formula	symmetry	theory	result	expt.
Pr$_4$GaSe$_3$	#221	r2SCAN	density 6.50 g/cm^3; signed distance to the hull of all other phases (positive above) -14 meV per atom; DOS at the Fermi level 0.28 per eV per atom	-
RuB$_2$	#191	r2SCAN	density 7.95 g/cm^3; signed distance to the hull of all other phases (positive above) 475 meV per atom; cohesive energy of the solid 6.06 eV/atom; DOS at the Fermi level 0.67 per eV per atom	RuB2 (Pmmn): density 7.567 g/cm³ (X-ray)
HfH$_2$Te	#166	r2SCAN+rVV10	density 8.76 g/cm^3; signed distance to the hull of all other phases (positive above) -43 meV per atom; cohesive energy of the solid 4.09 eV/atom	-
La$_2$O$_2$(SO$_4$)	#15	r2SCAN	density 5.44 g/cm^3; signed distance to the hull of all other phases (positive above) -121 meV per atom; cohesive energy of the solid 6.05 eV/atom	density 5.56 g/cm³ (directly measured density, not X-ray)
Mn$_2$Pd$_9$Sb	#123	r2SCAN	density 10.75 g/cm^3; signed distance to the hull of all other phases (positive above) 13 meV per atom; cohesive energy of the solid 4.20 eV/atom; DOS at the Fermi level 0.64 per eV per atom	-
Ce$_3$BiO$_4$	#123	r2SCAN	density 7.63 g/cm^3; signed distance to the hull of all other phases (positive above) -13 meV per atom; cohesive energy of the solid 6.43 eV/atom; DOS at the Fermi level 0.76 per eV per atom	-
Ca$_3$UN$_4$	#139	r2SCAN	density 5.84 g/cm^3; signed distance to the hull of all other phases (positive above) 12 meV per atom; cohesive energy of the solid 5.36 eV/atom	-
TiTa$_2$O$_6$	#2	r2SCAN	density 8.21 g/cm^3; cohesive energy of the solid 7.22 eV/atom	-
Ti3P-type Ta$_3$Si	-	r2SCAN	density 14.12 g/cm^3; signed distance to the hull of all other phases (positive above) -22 meV per atom; cohesive energy of the solid 7.62 eV/atom; DOS at the Fermi level 0.49 per eV per atom	density 14.11 g/cm³ (PTi3 type)
BaAl2O4	P6322	r2SCAN	density 4.07 g/cm^3; signed distance to the hull of all other phases (positive above) -20 meV per atom; cohesive energy of the solid 6.26 eV/atom	BaAl2O4 (P63): density 3.99 g/cm³
V5Si3	I4/mcm	r2SCAN	density 5.48 g/cm^3; signed distance to the hull of all other phases (positive above) -74 meV per atom; cohesive energy of the solid 5.29 eV/atom; DOS at the Fermi level 0.58 per eV per atom	density 5.27 g/cm³ (specific gravity)
hP16-WB3	P63/mmc	r2SCAN	density 9.81 g/cm^3; signed distance to the hull of all other phases (positive above) 11 meV per atom; cohesive energy of the solid 6.94 eV/atom; DOS at the Fermi level 0.06 per eV per atom	-
MgCd$_2$Te$_3$	#44	r2SCAN+rVV10	density 5.12 g/cm^3; signed distance to the hull of all other phases (positive above) 2 meV per atom; cohesive energy of the solid 2.68 eV/atom	-
Ti$_3$Si	#194	r2SCAN	density 4.61 g/cm^3; signed distance to the hull of all other phases (positive above) 59 meV per atom; cohesive energy of the solid 5.16 eV/atom; DOS at the Fermi level 0.82 per eV per atom	-
LaFeSi	#129	r2SCAN+rVV10	density 6.06 g/cm^3; signed distance to the hull of all other phases (positive above) 67 meV per atom; cohesive energy of the solid 5.14 eV/atom; DOS at the Fermi level 0.73 per eV per atom	-
TaNi$_5$Zn$_2$	#139	PBEsol	density 10.74 g/cm^3; signed distance to the hull of all other phases (positive above) -9 meV per atom; DOS at the Fermi level 0.35 per eV per atom	-
Pd3Ag5	R-3m	r2SCAN+rVV10	density 11.17 g/cm^3; signed distance to the hull of all other phases (positive above) 4 meV per atom; cohesive energy of the solid 3.72 eV/atom; DOS at the Fermi level 0.33 per eV per atom	-
La$_5$SbTe$_3$I	#107	r2SCAN+rVV10	density 6.50 g/cm^3; signed distance to the hull of all other phases (positive above) 31 meV per atom; cohesive energy of the solid 4.95 eV/atom; DOS at the Fermi level 0.64 per eV per atom	-
Tl2CdSnTe4	I-42m	r2SCAN+rVV10	density 7.31 g/cm^3; signed distance to the hull of all other phases (positive above) -17 meV per atom; cohesive energy of the solid 2.82 eV/atom	-
Gd$_3$AlO	#221	r2SCAN	density 7.82 g/cm^3; signed distance to the hull of all other phases (positive above) 22 meV per atom; cohesive energy of the solid 5.12 eV/atom; DOS at the Fermi level 0.38 per eV per atom	-
half-Heusler ErNiBi	-	HSE06	density 11.10 g/cm^3; signed distance to the hull of all other phases (positive above) -134 meV per atom	-
ScAg$_4$	#87	r2SCAN	density 8.92 g/cm^3; cohesive energy of the solid 3.29 eV/atom; DOS at the Fermi level 0.36 per eV per atom	-
MgAgAs-type ScAuSn	-	r2SCAN+rVV10	density 8.97 g/cm^3; signed distance to the hull of all other phases (positive above) -158 meV per atom; cohesive energy of the solid 4.69 eV/atom	-
GaSiO3	C2/c	r2SCAN	density 3.22 g/cm^3; signed distance to the hull of all other phases (positive above) 61 meV per atom; cohesive energy of the solid 5.67 eV/atom	-